ordered In0.625Al0.375As (R3m, #160), substitutional sulfur on the arsenic site (S_{As}) (site 3 of 8), substitution level 1/24 by DFT-HSE06 -> calculated largest energy gap near the Fermi level 0.648 eV, calculated gap between the highest occupied and lowest unoccupied levels 0.000 eV
NiAlS2 (nickel aluminum sulfide) (I-42d, #122), neutral lithium interstitial defect (Li_{i}), 32 atoms/cell by DFT-r2SCAN -> spin polarization around the Fermi energy -95.36 %, net spin magnetization integrated over the cell 7 μB, largest atomic spin magnetic moment 0.951 μB